First-principles data

compound	symmetry	system	experiment	theory	remark	result
ordered PbHf0.5Ti0.5O3	Pmm2, No. 25	(100) in-plane biaxial strain of +2.4%	-	PBE	-	cell length a 3.994 Å; cell length b 8.208 Å; c-axis lattice parameter 4.400 Å; crystallographic density D_x 8.483 g/cm³; average nearest-neighbor distance 2.056 Å; shortest O–X distance (X in the first shell) 1.745 Å
ordered Sc0.625Al0.375N	C2/m, No. 12	-	-	PET-OMat-S (machine-learned potential)	without LO-TO splitting	highest Γ-point phonon frequency 696 cm^-1
LiTl2Bi3Se6	C2/m	-	-	r²SCAN	-	theoretical smallest valence-to-conduction band gap at the same k-point 0.984 eV
Cu2Sb-type AsFe2	-	(001) in-plane biaxial strain of +1.5%	unstrained AsFe2 (Cu2Sb type, P4/nmm): ordered moment = 1.28 μB (for Fe, M(I) site)	PBEsol	-	density of states within about 0.2 eV of the Fermi energy 0.899 states/eV per atom; degree of spin polarisation around E_F -70.11 %; maximum local spin moment 2.555 μB
AlAs4B3	P-43m, No. 215	(001) in-plane biaxial strain of -4.5%	-	GW (G₀W₀@PBEsol)	-	theoretical smallest valence-to-conduction band gap at the same k-point 0.840 eV
HfO8Sn3	I-42m, No. 121	under an applied pressure of 5 GPa	-	HSE06@PBE	-	theoretical smallest valence-to-conduction band gap at the same k-point 3.841 eV
LaO6SbSc2	R32, No. 155	-	-	PBE	-	average volume per atom 13.4 Å3/atom
alpha-LiGaO2	R-3m	-1% uniaxial strain along [0001]	unstrained LiGaO2 (orthorhombic, Pna21): band gap = 5.6 eV	WC	-	theoretical bandgap 3.97 eV
Al2N4ScY	P4/mmm, No. 123	-	-	WC	-	electron effective mass 0.27 m0
alpha-cristobalite-like CO2	P4_12_12, No. 92	-	-	PBE	-	theoretical smallest valence-to-conduction band gap at the same k-point 6.799 eV
Cd2HgS2Te	P3m1, No. 156	-	-	r²SCAN	-	average volume per atom 28.7 Å3/atom
Au2PPbSb	Amm2, No. 38	with the lattice vectors of Au2GePSb	-	PBE	-	density of states within about 0.2 eV of the Fermi energy 0.265 states/eV per atom
GeSi5	Amm2, No. 38	-	-	PBEsol	doubtful: it includes the strain energy of another functional's geometry	heat of formation 0.02 eV/atom
Nb4OSb2	P-6m2, No. 187	-	-	WC	-	theoretical bandgap 0.00 eV
CrNaSe2	R-3m, No. 166	uniaxial strain ε = +0.75% along [1-100]	unstrained CrNaSe2 (R-3m): ordered moment = 2.3 μB (for Cr, neutron diffraction)	LDA	-	maximum local spin moment 3.322 μB
ordered Sb2Se0.5Te2.5	R-3m, No. 166	-	-	r²SCAN+rVV10	doubtful: so small a gap may close between the k-points	theoretical bandgap 0.06 eV
hcp Sr	P63/mmc	-	Sr (Fm-3m): shear modulus = 6.03 GPa, longitudinal speed of sound = 2780 m/s (293 K); Sr (fcc, Fm-3m): Young's modulus = 15.69 GPa, Poisson's ratio = 0.28 (polycrystal)	PBEsol	-	density of states within about 0.2 eV of the Fermi energy 1.530 states/eV per atom; Voigt–Reuss–Hill shear modulus 6.75 GPa; Hill-averaged Young's modulus 17.11 GPa; energy relative to fcc 11.68 meV per atom; ν (Hill average) 0.268; longitudinal sound speed in the polycrystalline material 2.765 km s⁻¹
InP	-	(001) in-plane biaxial strain of +0.5%	-	PET-OMAD-S+D3(BJ) (machine-learned potential)	-	E_strain 0.299 meV per atom; mean biaxial stress (tension positive) 0.405 GPa
AgH2LiO2	Pm, No. 6	under an applied pressure of 4 GPa	-	PBEsol	-	cell length a 3.444 Å; cell length b 3.236 Å; c-axis lattice parameter 5.104 Å; crystallographic density D_x 4.462 g/cm³; average nearest-neighbor distance 1.359 Å; shortest Li–X distance (X in the first shell) 1.865 Å
AlCuTe2	Amm2, No. 38	-	-	LDA	-	average volume per atom 24.2 Å3/atom
ordered CuGa0.5Al0.5O2	P-3m1, No. 164	with the lattice vectors of Cu2InAlO4	-	SevenNet-0 (machine-learned potential)	-	bulk modulus K 104 GPa
Fe2BiAsO6	R3	+2% biaxial strain in the (0001) plane	-	PET-OMat-S (machine-learned potential)	-	E_strain 6.855 meV per atom; mean biaxial stress (tension positive) 3.980 GPa
CrFePtPd	Pmm2	+2.25% shear strain between [001] and [010]	-	r²SCAN	-	magnetic moment per atom 0.00 μ_B/atom
O7Ti2Yb2	Fd-3m, No. 227	(001) in-plane biaxial strain of +3%	-	HSEsol	4f levels left out	theoretical smallest valence-to-conduction band gap at the same k-point 3.765 eV